First-principles data

- monoclinic SrLaMgTaO6 (Pc): r2SCAN avg. Bader vol. (Sr) 15.7 Å³, avg. Bader vol. (La) 17.9 Å³, avg. Bader vol. (Mg) 4.5 Å³, avg. Bader vol. (Ta) 8.8 Å³, avg. Bader vol. (O) 13.4 Å³
- AgCr2Se4 (Fd-3m): r2SCAN logarithmic derivative of the magnetic moment with respect to volume 0.63, K 71.9 GPa